Simulation summary

Crystal, System, Method, Remark, Result
amorphous SiO₂ surface bearing 4.1 OH per square nanometre, "etch step (*O)3Si(OH) + HF(g) + HF(g) → (*O)2SiF(OH) + *OH + HF(g) (HF breaking the Si-O back bond, with a second HF as the proton's relay), 1.45 nm² cell, Si site starting with 1.59, 1.61, 1.64 and 1.65 Å bonds to O", r²SCAN+rVV10, "not checked against measurements; one patch of a glass that a learned potential made; one site of one small amorphous model; the surface is metastable, as it has a lower form", "total adsorption energy of both molecules before reaction, negative if bound -1.33 eV; reaction energy from the separated reactants to the separated products -0.21 eV; energy of reaction at the most favorable site found, from isolated reactants to desorbed products -1.44 eV; E(adsorbed products) − E(separated reactants) -0.57 eV"
"(100) face of silicon in the 2×1 reconstruction, with each dimer passivated by one NH₂ and one H and NH₂ confined to one side of the row", "etch step (*Si)2(*SiH)Si(NH2) + HF(g) + H2O(g) → (*Si)2SiF(NH2) + *SiH2 + H2O(g) (HF breaking the Si-Si dimer bond, with H2O as the proton's relay), simulation box with 1.18 nm² in-plane area", rev-vdW-DF2//r²SCAN+rVV10, not checked against measurements, total adsorption energy of the two co-adsorbed reactants (negative for exothermic adsorption) -1.27 eV; reaction energy from separated reactants to separated products -1.40 eV; final-state energy relative to the separated reactants (products still adsorbed) -1.77 eV; desorption energy of the gas-phase product 0.37 eV